DFT results

monoclinic Ir₅Ta (C2/m, No. 12)
functional: DFT-PBEsol
density of states within about 0.2 eV of the Fermi energy: 0.862 states/eV per atom
Voigt–Reuss–Hill shear modulus: 208.7 GPa
Hill Young's modulus E_H: 524.2 GPa
ν_VRH: 0.256
longitudinal acoustic velocity (polycrystalline average): 5.405 km/s
shear sound speed (polycrystalline): 3.095 km/s